DFT results

Calculations on Ti$_{2}$CSn MAX phase in P6$_{3}$/mmc, hexagonal with DFT (PBEsol) yield a ρ(300 K) of 13.4 μΩ·cm.